Computed values

Fe3ZnC (space group R-3m), (02-21) surface by r²SCAN → specific surface energy 2.40 J/m2